amorphous HfO2 layer between (001)-oriented Ti3AlC electrodes, C atom (bonded to 5 Ti at 2.06 to 2.10 Å and 1 Al at 2.07 Å; bonded to the added Al; 1.9 Å into the electrode from the electrode's outer plane) at Al on Ti's site (in the electrode's outer plane) in a stack | r2SCAN ΔSCF (remark: atoms' shifts narrowly missed their lab check; one small model of the interface; the stack's own moments are left out) | C 1s chemical shift relative to the same atom in the absence of the defect 0.09 eV
TiN(111), with a full layer of O in the places of the next N, and H on one O in three, C atom (in C6H16N, which has no bond to the surface; bonded to 3 H and C; one of 3 alike) of reacted NEt3 (turned into C6H16N (with H from the slab, with no bond to the surface)), coverage 1.08 per nm² | RPBE ΔSCF on r2SCAN+rVV10 geometries (remark: not checked against measurements; an idealized termination; other products may be lower; the hole is probably overscreened in this small cell; a charge-transfer final state, so the main line may lie higher) | core-level C 1s binding-energy shift (relative to C bonded to 3 H and C in gaseous NEt3, after adding the adsorbate-free surface's work function) -0.63 eV
pristine Mo(110), C atom (bonded to 3 H and N; one of 6 alike) of intact adsorbed HfCp(NMe2)3, surface coverage 0.89 nm⁻² | PBEsol ΔSCF on r2SCAN+rVV10 geometries (remark: not checked against measurements) | C 1s core-level shift relative to C bonded to 3 H and N in gas-phase HfCp(NMe2)3, with the work function of the adsorbate-free surface added -0.30 eV
amorphous SiO2 with 4.1 OH groups/nm², C atom (in a molecule with no bond to the surface; bonded to 2 H and 2 C) of intact adsorbed EtCOOH, surface coverage 0.69 nm⁻² | PBEsol ΔSCF on r2SCAN+rVV10 geometries (remark: not checked against measurements; one small patch, and a learned potential made the glass; the surface is metastable, as it has a lower form) | core-level C 1s binding-energy shift (relative to C bonded to 2 H and 2 C in gaseous EtCOOH) -0.92 eV
pristine C54 TiSi2(001), C atom (bonded to H and 2 C; one of 4 alike) of intact adsorbed CoCp2, surface coverage 0.64 nm⁻² | r2SCAN ΔSCF on r2SCAN+rVV10 geometries (remark: not checked against measurements; the thin slab distorts; the surface is metastable, as it has a lower form; partly dissociated, with a bond stretched by over 18%; a charge-transfer final state, so the main line may lie higher) | C 1s CLS relative to C coordinated to 4 H in an isolated CH4 molecule, with the pre-adsorption surface work function added -3.34 eV | final-state (FS) term of the C 1s CLS (ref. C bound to 4 H in CH4 gas, adsorbate-free surface WF added) -3.85 eV
Si(100)-(2×1), with one H on each dimer atom, C atom (in C5H13AlO; bonded to H, O and 2 C) of reacted AlMe2(OiPr) (inserted into a surface Si-Si bond), coverage 0.85 per nm² | r2SCAN ΔSCF on r2SCAN+rVV10 geometries (remark: not checked against measurements; other products may be lower; less sure, as electrons probably drifted into a level that the hole pulls down) | C 1s core-level shift (CLS) referenced to the C atom with H, O and 2 C neighbors in gas-phase Al(CH3)2(OiPr) -0.08 eV | final-state (screening) part of the C 1s shift (relative to C bonded to H, O and 2 C in gaseous AlMe2(OiPr)) -1.58 eV
HfO2(-111) (monoclinic, hydroxylated, 2.3 terminal OH nm⁻² + 2.3 bridging OH nm⁻²), C atom (in C2H7HfO3; bonded to 3 H and O; one of 2 alike) of the adsorbed product of the step O-Hf(OMe)3* + H2O → O-Hf(OH)(OMe)2* + MeOH (earlier: Hf(OMe)4 monomer binds at O-H and loses OMe as MeOH), surface coverage 0.76 nm⁻² | HSE06 ΔSCF on r2SCAN+rVV10 geometries (remark: not checked against measurements; the product may have lower forms) | C 1s core-level shift vs. C bonded to 3 H and O in gaseous hafnium tetramethoxide -0.70 eV
pristine Ru(0001), C atom (bonded to 2 H and 2 C; one of 2 alike) of intact adsorbed Ru(EtCp)2, surface coverage 0.99 nm⁻² | r2SCAN ΔSCF on r2SCAN+rVV10 geometries (remark: not checked against measurements; at best metastable, as a reacted form is lower) | core-level C 1s binding-energy shift (relative to C bonded to 2 H and 2 C in gaseous Ru(EtCp)2, after adding the adsorbate-free surface's work function) -0.28 eV | initial-state part of the C 1s shift (relative to C bonded to 2 H and 2 C in gaseous Ru(EtCp)2, after adding the adsorbate-free surface's work function) 1.66 eV | final-state (screening) part of the C 1s shift (relative to C bonded to 2 H and 2 C in gaseous Ru(EtCp)2, after adding the adsorbate-free surface's work function) -1.94 eV
Ir(111) with one fcc-bound O atom per four top-layer Ir atoms (2×2 periodicity), C atom (bonded to 3 H and Si; one of 3 alike) of intact adsorbed SiHMe3, surface coverage 0.98 nm⁻² | r2SCAN ΔSCF on r2SCAN+rVV10 geometries (remark: not checked against measurements; at best metastable, as a reacted form is lower) | core-level C 1s binding-energy shift (relative to C bonded to 3 H and Si in gaseous SiHMe3, after adding the adsorbate-free surface's work function) -0.41 eV | initial-state part of the C 1s shift (relative to C bonded to 3 H and Si in gaseous SiHMe3, after adding the adsorbate-free surface's work function) 1.42 eV | final-state (screening) part of the C 1s shift (relative to C bonded to 3 H and Si in gaseous SiHMe3, after adding the adsorbate-free surface's work function) -1.83 eV
4H-CSi, nearest-neighbor H_{i}–B_{Si} pair, 4H polytype, charge 0, on the Si site with 4 C at 1.89 to 1.90 Å, atom: C with 1 B at 1.65 Å and 3 Si at 1.90 to 1.92 Å, 1.6 Å from the defect | HSE06 ΔSCF on r2SCAN geometries (remark: such values missed their lab check) | C 1s binding energy shift with respect to the corresponding site in the pristine bulk 0.16 eV | C 1s core-level binding energy shift relative to the average over C sites in the perfect crystal 0.19 eV
β-Si3N4(0001) with 6.0 NH2 and 6.0 NH per nm², C atom (in C2H9N2Si; bonded to 3 H and N; one of 2 alike) of the adsorbed product of the step N-SiH(NMe2)2* + NH3 → N-SiH(NH2)(NMe2)* + HNMe2 (earlier: SiH(NMe2)3 binds at N-H and loses NMe2 as HNMe2), coverage 0.67 per nm² | PBEsol ΔSCF on r2SCAN+rVV10 geometries (remark: not checked against measurements; the product may have lower forms) | C 1s XPS chemical shift vs. gas-phase SiH[N(CH3)2]3 (C bonded to 3 H and N) -1.17 eV
hydroxylated (0001) surface of α-Al2O3 with a bridging OH density of 15.3 nm⁻², C atom (in a molecule with no bond to the surface; bonded to 3 H and C; one of 2 alike) of intact adsorbed acetylacetone (enol), surface coverage 0.73 nm⁻² | HSE06 ΔSCF on r2SCAN+rVV10 geometries (remark: not checked against measurements) | C 1s XPS chemical shift vs. C bonded to 3 H and one C (1.50 Å bond to its heavy neighbor) in gaseous acetylacetone -1.07 eV
Si0.5Ge0.5(100)-(2×1), with one H on each dimer atom, C atom (in CO; bonded to O, and to Si and Ge of the surface) of reacted CO (inserted into a surface Ge-Si bond), coverage 0.82 per nm² | HSE06 ΔSCF on r2SCAN+rVV10 geometries (remark: not checked against measurements; one random arrangement of the alloy; other products may be lower; less sure, as electrons probably drifted into a level that the hole pulls down) | C 1s core-electron binding energy shift (ΔCEBE) relative to C bound to O in an isolated CO molecule -6.10 eV
pristine (-111) facet of m-ZrO2, C atom (in C3H9Si; bonded to 3 H and Si; one of 3 alike) of reacted SiHMe3 (split into C3H9Si (on O) and H (on Zr)), surface coverage 0.75 nm⁻² | HSE06 ΔSCF on r2SCAN+rVV10 geometries (remark: not checked against measurements; other products may be lower) | core-level C 1s binding-energy shift (relative to C bonded to 3 H and Si in gaseous SiHMe3) -0.64 eV
clean Si-Co-Si trilayer-terminated CoSi2(111), C atom (in C2H5Zn; bonded to 3 H and C) of reacted ZnEt2 (split into C2H5Zn (on Co and Si) and C2H5 (on Si)), surface coverage 0.91 nm⁻² | r2SCAN ΔSCF on r2SCAN+rVV10 geometries (remark: not checked against measurements; other products may be lower) | ΔBE (C 1s, adsorbate-free surface WF added) vs. C bonded to 3 H and C in DEZn gas -1.39 eV | initial-state part of the C 1s shift (relative to C bonded to 3 H and C in gaseous ZnEt2, after adding the adsorbate-free surface's work function) 0.45 eV | final-state (screening) part of the C 1s shift (relative to C bonded to 3 H and C in gaseous ZnEt2, after adding the adsorbate-free surface's work function) -1.84 eV
TiO2(001) (anatase, hydroxylated, terminal OH at 4.7 nm⁻²), C atom (bonded to 2 H, C and S) of intact adsorbed EtSH, surface coverage 0.78 nm⁻² | HSE06 ΔSCF on r2SCAN+rVV10 geometries (remark: not checked against measurements; the real surface's full reconstruction is left out) | core-level C 1s binding-energy shift (relative to C bonded to 2 H, C and S in gaseous EtSH) -0.60 eV
pristine Rh(111), C atom (bonded to 3 H and Al) of intact adsorbed AlMe2(OiPr), surface coverage 1.01 nm⁻² | RPBE ΔSCF on r2SCAN+rVV10 geometries (remark: not checked against measurements; partly dissociated, with a bond stretched by over 18%; at best metastable, as a reacted form is lower) | C 1s core-level shift (CLS) with respect to carbon bonded to 3 H and one Al in the free dimethylaluminium isopropoxide molecule, after adding the work function of the surface without the adsorbate -1.28 eV
bare a-InGaZnO4, C atom (bonded to 2 H and C, and to Ga of the surface) of intact adsorbed (3-dimethylaminopropyl)dimethylindium, surface coverage 0.86 nm⁻² | HSE06 ΔSCF on r2SCAN+rVV10 geometries (remark: not checked against measurements; one small patch, and a learned potential made the glass; partly dissociated, with a bond stretched by over 18%; at best metastable, as a reacted form is lower) | core-level C 1s binding-energy shift (relative to C bonded to 2 H, C and In in gaseous InMe2(dmp)) 0.51 eV
bare NiSi (010) substrate (Pnma axes, b < a, c), C atom (in C2H5Ga; bonded to 2 H, C and Ga) of reacted GaEt3 (split into C2H5Ga (on Ni) and 2 × C2H5 (on Si)), surface coverage 0.89 nm⁻² | PBEsol ΔSCF on r2SCAN+rVV10 geometries (remark: not checked against measurements; the thin slab distorts; the surface is metastable, as it has a lower form; other products may be lower) | core-level C 1s binding-energy shift (relative to C bonded to 2 H, C and Ga in gaseous GaEt3, after adding the adsorbate-free surface's work function) -0.73 eV
hydroxylated wurtzite ZnO(0001) (5.6 bridging OH/nm²), C atom (in C2H5O; bonded to 3 H and C) of reacted EtOH (split into C2H5O (on Zn) and H (on O)), surface coverage 0.92 nm⁻² | r2SCAN ΔSCF on r2SCAN+rVV10 geometries (remark: not checked against measurements; the slab has an unscreened polarization field; other products may be lower) | core-level C 1s binding-energy shift (relative to C bonded to 3 H and C in gaseous EtOH) -2.48 eV | initial-state part of the C 1s shift (relative to C bonded to 3 H and C in gaseous EtOH) -0.94 eV | final-state (screening) part of the C 1s shift (relative to C bonded to 3 H and C in gaseous EtOH) -1.54 eV
pristine GaN(10-10), C atom (bonded to 3 H and C) of intact adsorbed EtOH, surface coverage 1.01 nm⁻² | PBEsol ΔSCF on r2SCAN+rVV10 geometries (remark: not checked against measurements; at best metastable, as a reacted form is lower) | core-level C 1s binding-energy shift (relative to C bonded to 3 H and C in gaseous EtOH) -0.74 eV